First-principles data

W2NCl8 [P-1] by r2SCAN+U+rVV10 shifted to the HSE06 gap → calculated absorption onset relative to the band gap 0.18 eV, photon energy at which the direct absorption coefficient reaches 10 μm⁻¹ 2.60 eV, absorption coefficient at 589 nm from direct transitions 3.2 per μm, ideal PCE at 0.5 μm absorber thickness (direct transitions only) 17.2 %
Zn2TeS [P-4m2] by r2SCAN shifted to the HSE06 gap → calculated absorption onset relative to the band gap 0.11 eV, photon energy at which the direct absorption coefficient reaches 10 μm⁻¹ 3.65 eV, absorption coefficient at 589 nm from direct transitions 1.3 per μm, ideal PCE at 0.5 μm absorber thickness (direct transitions only) 20.5 %
Rb₂PtI₄Br₂ [#139] by r2SCAN+rVV10 shifted to the HSE06 gap → calculated absorption onset relative to the band gap 0.81 eV, photon energy at which the direct absorption coefficient reaches 10 μm⁻¹ 2.27 eV, absorption coefficient at 589 nm from direct transitions 4.6 per μm, ideal PCE at 0.5 μm absorber thickness (direct transitions only) 12.3 %
Ti₂Se₉ [#2] by r2SCAN+rVV10 shifted to the HSE06 gap → calculated absorption onset relative to the band gap 0.07 eV, photon energy at which the direct absorption coefficient reaches 10 μm⁻¹ 1.77 eV, absorption coefficient at 589 nm from direct transitions 4.3 per μm, ideal PCE at 0.5 μm absorber thickness (direct transitions only) 30.4 %
Ca3CuRhO6 [C2/c] by r2SCAN shifted to the HSE06 gap → calculated absorption onset relative to the band gap 0.16 eV, photon energy at which the direct absorption coefficient reaches 10 μm⁻¹ 1.65 eV, absorption coefficient at 589 nm from direct transitions 19 per μm, ideal PCE at 0.5 μm absorber thickness (direct transitions only) 26.3 %
Tl₃PmY₂S₆ [#12] by r2SCAN+rVV10 shifted to the HSE06 gap (remark: 4f levels left out) → calculated absorption onset relative to the band gap 0.97 eV, photon energy at which the direct absorption coefficient reaches 10 μm⁻¹ 3.69 eV, absorption coefficient at 589 nm from direct transitions 0.00 per μm, ideal PCE at 0.5 μm absorber thickness (direct transitions only) 2.1 %
C₄H₆Cl₄Cu₄N₄ [#14] by r2SCAN+rVV10 shifted to the HSE06 gap → calculated absorption onset relative to the band gap 0.09 eV, photon energy at which the direct absorption coefficient reaches 10 μm⁻¹ 1.41 eV, absorption coefficient at 589 nm from direct transitions 29 per μm, ideal PCE at 0.5 μm absorber thickness (direct transitions only) 30.6 %
Rb2PbSn2Se4 [C2/m] by r2SCAN+rVV10 shifted to the HSE06 gap → calculated absorption onset relative to the band gap 0.11 eV, photon energy at which the direct absorption coefficient reaches 10 μm⁻¹ 1.90 eV
Rb₃EuSb₂O₆ [#164] by r2SCAN shifted to the HSE06 gap → calculated absorption onset relative to the band gap 0.27 eV, photon energy at which the direct absorption coefficient reaches 10 μm⁻¹ 2.81 eV, absorption coefficient at 589 nm from direct transitions 0.00 per μm, ideal PCE at 0.5 μm absorber thickness (direct transitions only) 6.1 %
Na2Pb3S4 [C2/m] by r2SCAN shifted to the HSE06 gap+SOC → calculated absorption onset relative to the band gap 0.03 eV, photon energy at which the direct absorption coefficient reaches 10 μm⁻¹ 2.24 eV, absorption coefficient at 589 nm from direct transitions 6.9 per μm, ideal PCE at 0.5 μm absorber thickness (direct transitions only) 25.3 %
WMoSeS₃ [#187] by r2SCAN+rVV10 shifted to the HSE06 gap → calculated absorption onset relative to the band gap 0.86 eV, photon energy at which the direct absorption coefficient reaches 10 μm⁻¹ 2.19 eV, absorption coefficient at 589 nm from direct transitions 4.4 per μm, ideal PCE at 0.5 μm absorber thickness (direct transitions only) 12.4 %
C₁₅H₁₈N₂O₄ [#2] by r2SCAN+rVV10 shifted to the HSE06 gap → calculated absorption onset relative to the band gap 0.08 eV, photon energy at which the direct absorption coefficient reaches 10 μm⁻¹ 2.80 eV, absorption coefficient at 589 nm from direct transitions 0.00 per μm, ideal PCE at 0.5 μm absorber thickness (direct transitions only) 6.6 %
KLiU₂S₄ [#63] by r2SCAN shifted to the HSE06 gap → calculated absorption onset relative to the band gap 0.00 eV, photon energy at which the direct absorption coefficient reaches 10 μm⁻¹ 1.19 eV, absorption coefficient at 589 nm from direct transitions 18 per μm, ideal PCE at 0.5 μm absorber thickness (direct transitions only) 22.9 %
Tl₂NiCl₅ [#123] by r2SCAN+U+rVV10 shifted to the HSE06 gap → calculated absorption onset relative to the band gap 0.44 eV, photon energy at which the direct absorption coefficient reaches 10 μm⁻¹ 1.71 eV, absorption coefficient at 589 nm from direct transitions 12 per μm, ideal PCE at 0.5 μm absorber thickness (direct transitions only) 21.9 %
RbUMoO6 [Imma] by r2SCAN+U shifted to the HSE06 gap → calculated absorption onset relative to the band gap 0.82 eV, photon energy at which the direct absorption coefficient reaches 10 μm⁻¹ 2.23 eV, absorption coefficient at 589 nm from direct transitions 6.1 per μm, ideal PCE at 0.5 μm absorber thickness (direct transitions only) 2.1 %
KFeSe2 [C2/c] by r2SCAN+rVV10 shifted to the HSE06 gap → calculated absorption onset relative to the band gap 0.23 eV, photon energy at which the direct absorption coefficient reaches 10 μm⁻¹ 2.56 eV, absorption coefficient at 589 nm from direct transitions 0.00 per μm, ideal PCE at 0.5 μm absorber thickness (direct transitions only) 15.9 %
C₅H₅CuIN₃O₂ [#14] by r2SCAN+rVV10 shifted to the HSE06 gap → calculated absorption onset relative to the band gap 0.34 eV, photon energy at which the direct absorption coefficient reaches 10 μm⁻¹ 3.28 eV, absorption coefficient at 589 nm from direct transitions 3.6 per μm, ideal PCE at 0.5 μm absorber thickness (direct transitions only) 23.6 %
Ag₂MnSnTe₄ [#31] by r2SCAN+rVV10 shifted to the HSE06 gap → calculated absorption onset relative to the band gap 0.11 eV, photon energy at which the direct absorption coefficient reaches 10 μm⁻¹ 1.52 eV, absorption coefficient at 589 nm from direct transitions 12 per μm, ideal PCE at 0.5 μm absorber thickness (direct transitions only) 28.8 %
CoMnFeO₄ [#91] by r2SCAN+U shifted to the HSE06 gap → calculated absorption onset relative to the band gap 0.64 eV, photon energy at which the direct absorption coefficient reaches 10 μm⁻¹ 3.29 eV, absorption coefficient at 589 nm from direct transitions 0.079 per μm, ideal PCE at 0.5 μm absorber thickness (direct transitions only) 11.2 %
CaLa2S4 [Pnma] by r2SCAN+rVV10 shifted to the HSE06 gap → calculated absorption onset relative to the band gap 0.50 eV, photon energy at which the direct absorption coefficient reaches 10 μm⁻¹ 3.69 eV, absorption coefficient at 589 nm from direct transitions 0.00 per μm, ideal PCE at 0.5 μm absorber thickness (direct transitions only) 3.1 %
HgSiAsH [#156] by r2SCAN+rVV10 shifted to the HSE06 gap → calculated absorption onset relative to the band gap 0.55 eV, photon energy at which the direct absorption coefficient reaches 10 μm⁻¹ 2.46 eV, absorption coefficient at 589 nm from direct transitions 0.00 per μm, ideal PCE at 0.5 μm absorber thickness (direct transitions only) 10.7 %
BaHfS3 [P4/mbm] by r2SCAN shifted to the HSE06 gap → calculated absorption onset relative to the band gap 0.37 eV, photon energy at which the direct absorption coefficient reaches 10 μm⁻¹ 2.46 eV, absorption coefficient at 589 nm from direct transitions 2.1 per μm, ideal PCE at 0.5 μm absorber thickness (direct transitions only) 18.3 %
Li₂YbGeOS₃ [#8] by r2SCAN shifted to the HSE06 gap+SOC → calculated absorption onset relative to the band gap 0.02 eV, photon energy at which the direct absorption coefficient reaches 10 μm⁻¹ 2.22 eV, absorption coefficient at 589 nm from direct transitions 2.4 per μm, ideal PCE at 0.5 μm absorber thickness (direct transitions only) 19.7 %
Tl2PuI2Br4 [Immm] by r2SCAN+rVV10 shifted to the HSE06 gap → calculated absorption onset relative to the band gap 0.10 eV, photon energy at which the direct absorption coefficient reaches 10 μm⁻¹ 3.06 eV, absorption coefficient at 589 nm from direct transitions 5.6 per μm, ideal PCE at 0.5 μm absorber thickness (direct transitions only) 25.8 %
RbAcPdO₃ [#12] by r2SCAN shifted to the HSE06 gap → calculated absorption onset relative to the band gap 1.17 eV, photon energy at which the direct absorption coefficient reaches 10 μm⁻¹ 3.37 eV, absorption coefficient at 589 nm from direct transitions 0.00 per μm, ideal PCE at 0.5 μm absorber thickness (direct transitions only) 2.7 %
Co₂MnV₃(PO₄)₆ [#1] by r2SCAN+U shifted to the HSE06 gap → calculated absorption onset relative to the band gap 0.01 eV, photon energy at which the direct absorption coefficient reaches 10 μm⁻¹ 1.66 eV, absorption coefficient at 589 nm from direct transitions 5.2 per μm, ideal PCE at 0.5 μm absorber thickness (direct transitions only) 24.3 %
InPSe₃S [#1] by r2SCAN+rVV10 shifted to the HSE06 gap → calculated absorption onset relative to the band gap 0.42 eV, photon energy at which the direct absorption coefficient reaches 10 μm⁻¹ 3.27 eV, absorption coefficient at 589 nm from direct transitions 0.00 per μm, ideal PCE at 0.5 μm absorber thickness (direct transitions only) 4.4 %
MgZnPtO4 [Imma] by r2SCAN shifted to the HSE06 gap → calculated absorption onset relative to the band gap 0.89 eV, photon energy at which the direct absorption coefficient reaches 10 μm⁻¹ 4.14 eV, absorption coefficient at 589 nm from direct transitions 0.00 per μm, ideal PCE at 0.5 μm absorber thickness (direct transitions only) 0.9 %
K₃ScSb₂S₆ [#12] by r2SCAN+rVV10 shifted to the HSE06 gap → calculated absorption onset relative to the band gap 0.48 eV, photon energy at which the direct absorption coefficient reaches 10 μm⁻¹ 2.61 eV, absorption coefficient at 589 nm from direct transitions 0.00 per μm, ideal PCE at 0.5 μm absorber thickness (direct transitions only) 8.9 %
K₄InI₅ [#139] by r2SCAN+rVV10 shifted to the HSE06 gap → calculated absorption onset relative to the band gap 0.00 eV, photon energy at which the direct absorption coefficient reaches 10 μm⁻¹ 3.42 eV, absorption coefficient at 589 nm from direct transitions 0.00 per μm, ideal PCE at 0.5 μm absorber thickness (direct transitions only) 12.5 %
Tl₃CdNp₂O₉ [#164] by r2SCAN shifted to the HSE06 gap → calculated absorption onset relative to the band gap 0.16 eV, photon energy at which the direct absorption coefficient reaches 10 μm⁻¹ 3.40 eV, absorption coefficient at 589 nm from direct transitions 4.0 per μm, ideal PCE at 0.5 μm absorber thickness (direct transitions only) 22.9 %
CsZnAuS₂ [#67] by r2SCAN+rVV10 shifted to the HSE06 gap → calculated absorption onset relative to the band gap 0.07 eV, photon energy at which the direct absorption coefficient reaches 10 μm⁻¹ 3.54 eV, absorption coefficient at 589 nm from direct transitions 0.00 per μm, ideal PCE at 0.5 μm absorber thickness (direct transitions only) 7.1 %